Simulation summary

- LaRu12 (I4/mmm): PET-OMat-S (machine-learned potential) minimum optical phonon frequency ω_min at the Γ point (imaginary modes negative) -59.33 cm⁻¹
- Ir2PtAl3 (P4/mmm): SevenNet-l3i5 (machine-learned potential) minimum optical phonon frequency ω_min at the Γ point (imaginary modes negative) 34.85 cm⁻¹
- MnCoTiSi2 (I-4m2): r²SCAN (remark: doubtful) minimum optical phonon frequency ω_min at the Γ point (imaginary modes negative) 159.7 cm⁻¹
- RbLiO6 (C2/m): MACE-MPA-0 (machine-learned potential) (remark: doubtful: it relaxed to a cell whose proportions differ from the given one's by over 8%) minimum optical phonon frequency ω_min at the Γ point (imaginary modes negative) -64.49 cm⁻¹
- Al4ZrNbO10 (Amm2): SevenNet-l3i5 (machine-learned potential) minimum optical phonon frequency ω_min at the Γ point (imaginary modes negative) -96.32 cm⁻¹
- Sc2PbSb (Cmcm): GGA-PBEsol minimum optical phonon frequency ω_min at the Γ point (imaginary modes negative) 31.21 cm⁻¹
- CaGa2Te4 (Cccm): PET-OMat-S (machine-learned potential) minimum optical phonon frequency ω_min at the Γ point (imaginary modes negative) 26.56 cm⁻¹
- Y2ScTiO6 (R-3): SevenNet-l3i5+D3(BJ) (machine-learned potential) minimum optical phonon frequency ω_min at the Γ point (imaginary modes negative) 93.84 cm⁻¹